Calculated properties

At the PBE level, a (100)-oriented surface of Ag2CuSn (Pmn2_1) (t_film = 9.2 Å) (remark: doubtful: it includes the strain energy of another functional's geometry) shows an E_surf of 0.68 J m-2.
At the PBEsol level, the (100) surface of NaInSeTe (C2/m) (4.0 Å film) shows an E_surf of 0.17 J m-2.
At the MACE-MPA-0 (machine-learned potential) level, a (010)-oriented surface of VGeO4 (Cmmm) (t_film = 6.4 Å) shows an E_surf of 0.43 J m-2.
According to r2SCAN, the (110) surface of RuNiAl2 (P4/mmm) (4.2 Å film) has an E_surf of 2.26 J m-2.
According to PBE, a (100)-oriented surface of orthorhombic palladium monosilicide (t_film = 11.1 Å) (remark: doubtful: it includes the strain energy of another functional's geometry) has an E_surf of 1.50 J m-2.
According to PBE, a (0001)-oriented surface of Mn3Sn (P6_3/mmc) (t_film = 6.5 Å) has an E_surf of 1.62 J m-2.
At the PBE level, a (11-20)-oriented surface of CdHgZn3S5 (R3m) (t_film = 5.9 Å) (remark: doubtful: it includes the strain energy of another functional's geometry) shows an E_surf of 0.38 J m-2.
According to PBE, a (101)-oriented surface of GdFe2Sb2 (I4/mmm) (t_film = 7.5 Å) has an E_surf of 0.52 J m-2.
At the PET-OMat-S (machine-learned potential) level, a (010)-oriented surface of Pt2GeSi (P2_1/m) (t_film = 5.5 Å) shows an E_surf of 1.16 J m-2.
According to PW91, a (10-10)-oriented surface of Li3Al2GaO6 (P31m) (t_film = 4.6 Å) (remark: doubtful: it includes the strain energy of another functional's geometry) has an E_surf of 1.27 J m-2.
At the PW91 level, a (11-20)-oriented surface of SrAuBi (P6_3/mmc) (t_film = 9.8 Å) (remark: doubtful: it includes the strain energy of another functional's geometry) shows an E_surf of 0.54 J m-2.
According to PBEsol, the (100) surface of MoReNi4 (C2/m) (15.3 Å film) (remark: doubtful: it includes the strain energy of another functional's geometry) has an E_surf of 3.24 J m-2.